Simulation summary

At the r2SCAN shifted to the HSE06 gap level, Sc3AlO6 (No. 36) shows a direct-transition absorption onset at α = 1 × 10⁴ cm⁻¹ of 6.14 eV, a computed energy difference ΔE (absorption onset minus band gap) of 0.15 eV, a direct-transition absorption onset at α = 10 × 10⁴ cm⁻¹ of 6.34 eV, a coefficient of direct absorption for 589 nm light of 0.00 per μm and a maximum theoretical PV efficiency for a 0.5-micrometer-thick absorber (direct absorption only) of 0.0 %. According to r2SCAN+U shifted to the HSE06 gap, melilite-type K2CoV2O7 has a direct-transition absorption onset at α = 1 × 10⁴ cm⁻¹ of 3.66 eV, a computed energy difference ΔE (absorption onset minus band gap) of 0.04 eV, a direct-transition absorption onset at α = 10 × 10⁴ cm⁻¹ of 3.67 eV, a coefficient of direct absorption for 589 nm light of 0.00 per μm and a maximum theoretical PV efficiency for a 0.5-micrometer-thick absorber (direct absorption only) of 0.7 %. At the r2SCAN shifted to the HSE06 gap level, Li3ScF6 (No. 165) shows a direct-transition absorption onset at α = 1 × 10⁴ cm⁻¹ of 9.50 eV, a computed energy difference ΔE (absorption onset minus band gap) of 0.15 eV, a direct-transition absorption onset at α = 10 × 10⁴ cm⁻¹ of 9.61 eV, a coefficient of direct absorption for 589 nm light of 0.00 per μm and a maximum theoretical PV efficiency for a 0.5-micrometer-thick absorber (direct absorption only) of 0.0 %. According to r2SCAN+U shifted to the HSE06 gap, MgCoF5 (No. 14) has a direct-transition absorption onset at α = 1 × 10⁴ cm⁻¹ of 4.12 eV, a computed energy difference ΔE (absorption onset minus band gap) of 0.04 eV, a direct-transition absorption onset at α = 10 × 10⁴ cm⁻¹ of 4.72 eV, a coefficient of direct absorption for 589 nm light of 0.00 per μm and a maximum theoretical PV efficiency for a 0.5-micrometer-thick absorber (direct absorption only) of 0.0 %. According to r2SCAN+U shifted to the HSE06 gap, Mg6ZnMnO8 (No. 123) has a direct-transition absorption onset at α = 1 × 10⁴ cm⁻¹ of 4.42 eV, a computed energy difference ΔE (absorption onset minus band gap) of 1.15 eV, a direct-transition absorption onset at α = 10 × 10⁴ cm⁻¹ of 6.09 eV, a coefficient of direct absorption for 589 nm light of 0.00 per μm and a maximum theoretical PV efficiency for a 0.5-micrometer-thick absorber (direct absorption only) of 0.1 %. According to r2SCAN+rVV10 shifted to the HSE06 gap, C5H6N2O5 (No. 2) has a direct-transition absorption onset at α = 1 × 10⁴ cm⁻¹ of 3.69 eV, a computed energy difference ΔE (absorption onset minus band gap) of 0.15 eV, a direct-transition absorption onset at α = 10 × 10⁴ cm⁻¹ of 3.70 eV, a coefficient of direct absorption for 589 nm light of 0.00 per μm and a maximum theoretical PV efficiency for a 0.5-micrometer-thick absorber (direct absorption only) of 0.6 %. At the r2SCAN shifted to the HSE06 gap level, Cs3NaZn2H8 (P-3m1) shows a direct-transition absorption onset at α = 1 × 10⁴ cm⁻¹ of 5.04 eV, a computed energy difference ΔE (absorption onset minus band gap) of 0.24 eV, a direct-transition absorption onset at α = 10 × 10⁴ cm⁻¹ of 5.41 eV, a coefficient of direct absorption for 589 nm light of 0.00 per μm and a maximum theoretical PV efficiency for a 0.5-micrometer-thick absorber (direct absorption only) of 0.0 %. According to r2SCAN+U shifted to the HSE06 gap, Rb2UOCl5 (I4mm) has a direct-transition absorption onset at α = 1 × 10⁴ cm⁻¹ of 4.49 eV, a computed energy difference ΔE (absorption onset minus band gap) of 0.80 eV, a direct-transition absorption onset at α = 10 × 10⁴ cm⁻¹ of 5.30 eV, a coefficient of direct absorption for 589 nm light of 0.00 per μm and a maximum theoretical PV efficiency for a 0.5-micrometer-thick absorber (direct absorption only) of 0.1 %. At the r2SCAN shifted to the HSE06 gap level, GdCmV2O8 (No. 119) shows a direct-transition absorption onset at α = 1 × 10⁴ cm⁻¹ of 4.45 eV, a computed energy difference ΔE (absorption onset minus band gap) of 0.33 eV, a direct-transition absorption onset at α = 10 × 10⁴ cm⁻¹ of 4.94 eV, a coefficient of direct absorption for 589 nm light of 0.00 per μm and a maximum theoretical PV efficiency for a 0.5-micrometer-thick absorber (direct absorption only) of 0.0 %. At the r2SCAN shifted to the HSE06 gap with spin–orbit coupling level, Tl2Mg3Br8 (No. 12) shows a direct-transition absorption onset at α = 1 × 10⁴ cm⁻¹ of 4.20 eV, a computed energy difference ΔE (absorption onset minus band gap) of 0.01 eV, a direct-transition absorption onset at α = 10 × 10⁴ cm⁻¹ of 4.48 eV, a coefficient of direct absorption for 589 nm light of 0.00 per μm and a maximum theoretical PV efficiency for a 0.5-micrometer-thick absorber (direct absorption only) of 0.0 %. According to r2SCAN shifted to the HSE06 gap, PbGdF5 (No. 15) has a direct-transition absorption onset at α = 1 × 10⁴ cm⁻¹ of 6.72 eV, a computed energy difference ΔE (absorption onset minus band gap) of 0.19 eV, a direct-transition absorption onset at α = 10 × 10⁴ cm⁻¹ of 6.93 eV, a coefficient of direct absorption for 589 nm light of 0.00 per μm and a maximum theoretical PV efficiency for a 0.5-micrometer-thick absorber (direct absorption only) of 0.0 %. At the r2SCAN shifted to the HSE06 gap level, Zn2Al2S5 (No. 4) shows a direct-transition absorption onset at α = 1 × 10⁴ cm⁻¹ of 4.37 eV, a computed energy difference ΔE (absorption onset minus band gap) of 0.10 eV, a direct-transition absorption onset at α = 10 × 10⁴ cm⁻¹ of 4.91 eV, a coefficient of direct absorption for 589 nm light of 0.00 per μm and a maximum theoretical PV efficiency for a 0.5-micrometer-thick absorber (direct absorption only) of 0.0 %. At the r2SCAN shifted to the HSE06 gap level, NaBeB3O6 (No. 33) shows a direct-transition absorption onset at α = 1 × 10⁴ cm⁻¹ of 7.36 eV, a computed energy difference ΔE (absorption onset minus band gap) of 0.18 eV, a direct-transition absorption onset at α = 10 × 10⁴ cm⁻¹ of 8.56 eV, a coefficient of direct absorption for 589 nm light of 0.00 per μm and a maximum theoretical PV efficiency for a 0.5-micrometer-thick absorber (direct absorption only) of 0.0 %. According to r2SCAN shifted to the HSE06 gap, TmWO4Br (P-1) (remark: 4f levels left out) has a direct-transition absorption onset at α = 1 × 10⁴ cm⁻¹ of 4.56 eV, a computed energy difference ΔE (absorption onset minus band gap) of 0.89 eV, a direct-transition absorption onset at α = 10 × 10⁴ cm⁻¹ of 5.09 eV, a coefficient of direct absorption for 589 nm light of 0.00 per μm and a maximum theoretical PV efficiency for a 0.5-micrometer-thick absorber (direct absorption only) of 0.0 %. According to r2SCAN shifted to the HSE06 gap, Li3Dy2ErS6 (C2/m) (remark: 4f levels left out) has a direct-transition absorption onset at α = 1 × 10⁴ cm⁻¹ of 3.90 eV, a computed energy difference ΔE (absorption onset minus band gap) of 1.03 eV, a direct-transition absorption onset at α = 10 × 10⁴ cm⁻¹ of 3.96 eV, a coefficient of direct absorption for 589 nm light of 0.00 per μm and a maximum theoretical PV efficiency for a 0.5-micrometer-thick absorber (direct absorption only) of 0.1 %. At the r2SCAN shifted to the HSE06 gap level, Rb3Zn2PdF9 (No. 164) shows a direct-transition absorption onset at α = 1 × 10⁴ cm⁻¹ of 3.84 eV, a computed energy difference ΔE (absorption onset minus band gap) of 0.16 eV, a direct-transition absorption onset at α = 10 × 10⁴ cm⁻¹ of 4.10 eV, a coefficient of direct absorption for 589 nm light of 0.00 per μm and a maximum theoretical PV efficiency for a 0.5-micrometer-thick absorber (direct absorption only) of 0.2 %. According to r2SCAN shifted to the HSE06 gap, CaZn2(PO4)2 (P-1) has a direct-transition absorption onset at α = 1 × 10⁴ cm⁻¹ of 6.81 eV, a computed energy difference ΔE (absorption onset minus band gap) of 0.92 eV, a direct-transition absorption onset at α = 10 × 10⁴ cm⁻¹ of 7.48 eV, a coefficient of direct absorption for 589 nm light of 0.00 per μm and a maximum theoretical PV efficiency for a 0.5-micrometer-thick absorber (direct absorption only) of 0.0 %. At the r2SCAN+U+rVV10 shifted to the HSE06 gap level, FeH2Cl2 (No. 66) shows a direct-transition absorption onset at α = 1 × 10⁴ cm⁻¹ of 3.82 eV, a computed energy difference ΔE (absorption onset minus band gap) of 0.24 eV, a direct-transition absorption onset at α = 10 × 10⁴ cm⁻¹ of 5.07 eV, a coefficient of direct absorption for 589 nm light of 0.00 per μm and a maximum theoretical PV efficiency for a 0.5-micrometer-thick absorber (direct absorption only) of 0.3 %. According to r2SCAN+rVV10 shifted to the HSE06 gap, C13H9ClO4 (No. 4) has a direct-transition absorption onset at α = 1 × 10⁴ cm⁻¹ of 2.91 eV, a computed energy difference ΔE (absorption onset minus band gap) of 0.08 eV, a direct-transition absorption onset at α = 10 × 10⁴ cm⁻¹ of 3.15 eV, a coefficient of direct absorption for 589 nm light of 0.00 per μm and a maximum theoretical PV efficiency for a 0.5-micrometer-thick absorber (direct absorption only) of 5.5 %. According to r2SCAN shifted to the HSE06 gap, CmP3O9·3H2O (P-6) has a direct-transition absorption onset at α = 1 × 10⁴ cm⁻¹ of 7.34 eV, a computed energy difference ΔE (absorption onset minus band gap) of 0.29 eV, a direct-transition absorption onset at α = 10 × 10⁴ cm⁻¹ of 9.06 eV, a coefficient of direct absorption for 589 nm light of 0.00 per μm and a maximum theoretical PV efficiency for a 0.5-micrometer-thick absorber (direct absorption only) of 0.0 %. At the r2SCAN shifted to the HSE06 gap level, CsNaSiF6 (P312) shows a direct-transition absorption onset at α = 1 × 10⁴ cm⁻¹ of 9.46 eV, a computed energy difference ΔE (absorption onset minus band gap) of 0.73 eV, a direct-transition absorption onset at α = 10 × 10⁴ cm⁻¹ of 10.11 eV, a coefficient of direct absorption for 589 nm light of 0.00 per μm and a maximum theoretical PV efficiency for a 0.5-micrometer-thick absorber (direct absorption only) of 0.0 %. At the r2SCAN+rVV10 shifted to the HSE06 gap level, C10H12N2 (No. 9) shows a direct-transition absorption onset at α = 1 × 10⁴ cm⁻¹ of 3.84 eV, a computed energy difference ΔE (absorption onset minus band gap) of 0.00 eV, a direct-transition absorption onset at α = 10 × 10⁴ cm⁻¹ of 3.92 eV, a coefficient of direct absorption for 589 nm light of 0.00 per μm and a maximum theoretical PV efficiency for a 0.5-micrometer-thick absorber (direct absorption only) of 0.2 %. According to r2SCAN+rVV10 shifted to the HSE06 gap, CsSrPuBr6 (P-31c) has a direct-transition absorption onset at α = 1 × 10⁴ cm⁻¹ of 5.51 eV, a computed energy difference ΔE (absorption onset minus band gap) of 1.95 eV, a direct-transition absorption onset at α = 10 × 10⁴ cm⁻¹ of 6.21 eV, a coefficient of direct absorption for 589 nm light of 0.00 per μm and a maximum theoretical PV efficiency for a 0.5-micrometer-thick absorber (direct absorption only) of 0.1 %. At the r2SCAN shifted to the HSE06 gap level, NaTaS6 (Cc) shows a direct-transition absorption onset at α = 1 × 10⁴ cm⁻¹ of 2.86 eV, a computed energy difference ΔE (absorption onset minus band gap) of 0.08 eV, a direct-transition absorption onset at α = 10 × 10⁴ cm⁻¹ of 3.07 eV, a coefficient of direct absorption for 589 nm light of 0.00 per μm and a maximum theoretical PV efficiency for a 0.5-micrometer-thick absorber (direct absorption only) of 6.0 %.